Calculated properties

Compound  Case  Theory  Remark  BDE at 298 K [kJ/mol]
gas-phase reaction Cu(dmae) → Cu + dmae  dmae: 2-dimethylaminoethoxo  CCSD(T)//PBE0-D3(BJ)  not checked against measurements; the program warned about an electronic state  341.6
gas-phase reaction Mn(CO)4 → Mn(CO)3 + CO  -  CCSD(T)//PBE0-D3(BJ)  a ground state's spin is unsure; a large T1 diagnostic; the program warned about an electronic state  857.3
gas-phase reaction Cu(OtBu) → Cu + OtBu  -  CCSD(T)//PBE0-D3(BJ)  not checked against measurements; the program warned about an electronic state  282.5
gas-phase reaction IrI4 → IrI3 + I  -  CCSD(T)//PBE0-D3(BJ)  not checked against measurements; a ground state's spin is unsure; the program warned about an electronic state  158.4
the gas-phase reaction Cu(hfac) → Cu + hfac  hfac: hexafluoroacetylacetonato  CCSD(T)//PBE0-D3(BJ)  not checked against measurements; the program warned about an electronic state  388.1